Calculated properties

- gas-phase reaction of copper N,N'-dimethylacetamidinate, Cu(Me-amd), with NH2 to form Cu(CH3NC(CH3)NCH2) and NH3, Me-amd: N,N'-dimethylacetamidinate: CCSD(T)//ωB97X-D3(BJ) (remark: the same calculation in ωB97M-V missed its lab check on transition metals' reaction enthalpies) ΔH of reaction at 298 K -114.0 kJ mol⁻¹
- the gas-phase ligand exchange TaH2Br3 + BH3 → TaH3Br2 + BH2Br: CCSD(T)//ωB97X-D3(BJ) (remark: not checked against measurements) ΔH of reaction at 298 K 63.5 kJ mol⁻¹
- gas-phase ligand exchange SnCl2 + (CH3)3CNH2 → Sn((CH3)3CNH)Cl + HCl: r2SCAN-D4//ωB97X-D3(BJ) ΔH of reaction at 298 K 72.2 kJ mol⁻¹
- gas-phase HBr activation by Pt(CH3)2(CO) through oxidative addition to yield PtH(CH3)2Br(CO): CCSD(T)//ωB97X-D3(BJ) (remark: the same calculation in ωB97M-V missed its lab check on transition metals' reaction enthalpies; a species has a lower, rearranged form) ΔH of reaction at 298 K -72.5 kJ mol⁻¹
- homogeneous gas reaction TaF5 + GeH3 → TaF4 + GeH3F (abstraction route): CCSD(T)//ωB97X-D3(BJ) (remark: the same calculation in ωB97M-V missed its lab check on transition metals' reaction enthalpies; strong spin-orbit coupling is left out) ΔH of reaction at 298 K 50.9 kJ mol⁻¹
- the gas-phase ligand exchange CrO2Cl2 + SiH(CH3)3 → CrH(O)2Cl + SiCl(CH3)3: CCSD(T)//ωB97X-D3(BJ) (remark: not checked against measurements; a species has a lower, rearranged form) ΔH of reaction at 298 K -29.7 kJ mol⁻¹
- WO(C2H5)F3 + Zn(C2H5)2 → WO(C2H5)2F2 + Zn(C2H5)F (gas-phase ligand exchange): ωB97M-V//ωB97X-D3(BJ) (remark: not checked against measurements) ΔH of reaction at 298 K 22.3 kJ mol⁻¹, free enthalpy of reaction Δ_rG at 100 °C and 1 bar 28.4 kJ mol⁻¹, free enthalpy of reaction Δ_rG at 200 °C and 1 bar 29.8 kJ mol⁻¹, free enthalpy of reaction Δ_rG at 300 °C and 1 bar 31.1 kJ mol⁻¹, free enthalpy of reaction Δ_rG at 400 °C and 1 bar 32.4 kJ mol⁻¹
- oxidative addition of H2O to Ir(hfac)(CO)2 in the gas phase, giving IrH(hfac)(OH)(CO)2, hfac: hexafluoroacetylacetonate: PBE0-D3(BJ)//ωB97X-D3(BJ) (remark: the same calculation in ωB97M-V missed its lab check on transition metals' reaction enthalpies) ΔH of reaction at 298 K 41.1 kJ mol⁻¹
- NbI5 + SiH2Cl2 → NbHI4 + SiHCl2I (gas-phase ligand exchange): PW6B95-D3(BJ)//ωB97X-D3(BJ) (remark: not checked against measurements) ΔH of reaction at 298 K 16.1 kJ mol⁻¹
- the gas-phase protolysis NbF5 + CH3C(O)OH → Nb(CH3C(O)O)F4 + HF: CCSD(T)//ωB97X-D3(BJ) (remark: the same calculation in ωB97M-V missed its lab check on transition metals' reaction enthalpies) ΔH of reaction at 298 K -18.7 kJ mol⁻¹
- the gas-phase reaction MoCl5 + cyclo[OSiH2OSiH2OSiH2OSiH2] → Mo(OSiH2OSiH2OSiH2OSiH2Cl)Cl4, second reactant: a molecular model of a siloxane ring of four Si; surface modeled: silica: r2SCAN-D4//ωB97X-D3(BJ) (remark: not checked against measurements; the new group bends back onto the metal, which a surface may not allow) ΔH of reaction at 298 K -37.5 kJ mol⁻¹
- the gas-phase protolysis WClF5 + HCl → WCl2F4 + HF: CCSD(T)//ωB97X-D3(BJ) (remark: the same calculation in ωB97M-V missed its lab check on transition metals' reaction enthalpies) ΔH of reaction at 298 K 32.0 kJ mol⁻¹
- gas-phase oxidative addition Ir(MeCp) + H2S → IrH(MeCp)(SH): r2SCAN-D4//ωB97X-D3(BJ) (remark: the same calculation in ωB97M-V missed its lab check on transition metals' reaction enthalpies; strong spin-orbit coupling is left out) ΔH of reaction at 298 K -376.7 kJ mol⁻¹
- NiCl2 + SiH(CH3)3 → NiHCl + SiCl(CH3)3 (gas-phase ligand exchange): PBE0-D3(BJ)//ωB97X-D3(BJ) (remark: not checked against measurements) ΔH of reaction at 298 K 30.5 kJ mol⁻¹
- RhHF5 + SiH4 → RhH2F4 + SiH3F (gas-phase ligand exchange): ωB97M-V//ωB97X-D3(BJ) (remark: not checked against measurements; a species has a lower, rearranged form; a species is a high-lying quartet, not what would really form) ΔH of reaction at 298 K -204.5 kJ mol⁻¹, free enthalpy of reaction Δ_rG at 100 °C and 1 bar -212.8 kJ mol⁻¹, free enthalpy of reaction Δ_rG at 200 °C and 1 bar -215.5 kJ mol⁻¹, free enthalpy of reaction Δ_rG at 300 °C and 1 bar -218.5 kJ mol⁻¹, free enthalpy of reaction Δ_rG at 400 °C and 1 bar -221.6 kJ mol⁻¹
- gas-phase protonolysis Rh(hfac)(CO)2 + N2H4 → Rh(NH2NH)(CO)2 + Hhfac, Hhfac: hexafluoroacetylacetone (enol), hfac: hexafluoroacetylacetonate: PW6B95-D3(BJ)//ωB97X-D3(BJ) (remark: the same calculation in ωB97M-V missed its lab check on transition metals' reaction enthalpies) ΔH of reaction at 298 K 75.1 kJ mol⁻¹
- gas-phase conversion of HfI4 to HfBrI3 via protonolysis by HBr with release of HI: r2SCAN-D4//ωB97X-D3(BJ) (remark: the same calculation in ωB97M-V missed its lab check on transition metals' reaction enthalpies) ΔH of reaction at 298 K -15.3 kJ mol⁻¹
- gas-phase protolysis Cu(acac)2 + (CH3)3CNH2 → Cu((CH3)3CNH)(acac) + Hacac, Hacac: acetylacetone (enol), acac: acetylacetonate: r2SCAN-D4//ωB97X-D3(BJ) (remark: the same calculation in ωB97M-V missed its lab check on transition metals' reaction enthalpies) ΔH of reaction at 298 K 84.1 kJ mol⁻¹
- the gas-phase oxidative addition RhCl3 + Cl2 → RhCl5: ωB97M-V//ωB97X-D3(BJ) (remark: this method missed its lab check on transition metals' reaction enthalpies; a ground state's spin is unsure; the path may end in a higher isomer of the product) ΔH of reaction at 298 K -5.4 kJ mol⁻¹, free enthalpy of reaction Δ_rG at 100 °C and 1 bar 46.3 kJ mol⁻¹, free enthalpy of reaction Δ_rG at 200 °C and 1 bar 60.0 kJ mol⁻¹, free enthalpy of reaction Δ_rG at 300 °C and 1 bar 73.5 kJ mol⁻¹, free enthalpy of reaction Δ_rG at 400 °C and 1 bar 86.9 kJ mol⁻¹
- gas-phase HCl activation by Ru(PF3)4 through oxidative addition to yield RuHCl(PF3)4: PBE0-D3(BJ)//ωB97X-D3(BJ) (remark: the same calculation in ωB97M-V missed its lab check on transition metals' reaction enthalpies) ΔH of reaction at 298 K -172.7 kJ mol⁻¹
- gas-phase conversion of ScCl3 to Sc(PH2)Cl2 via protonolysis by PH3 with release of HCl: PW6B95-D3(BJ)//ωB97X-D3(BJ) (remark: the same calculation in ωB97M-V missed its lab check on transition metals' reaction enthalpies) ΔH of reaction at 298 K 156.1 kJ mol⁻¹
- the gas-phase protolysis HfFI3 + HF → HfF2I2 + HI: PW6B95-D3(BJ)//ωB97X-D3(BJ) (remark: the same calculation in ωB97M-V missed its lab check on transition metals' reaction enthalpies) ΔH of reaction at 298 K -34.1 kJ mol⁻¹
- TaH3(CH3O)2 + AlH3 → TaH4(CH3O) + AlH2(CH3O) (gas-phase ligand exchange): PW6B95-D3(BJ)//ωB97X-D3(BJ) (remark: not checked against measurements) ΔH of reaction at 298 K 72.9 kJ mol⁻¹
- gas-phase conversion of SiH2(CH3)2 to SiH3CH3 via protonolysis by H2 with release of CH4: CCSD(T)//ωB97X-D3(BJ) ΔH of reaction at 298 K -15.2 kJ mol⁻¹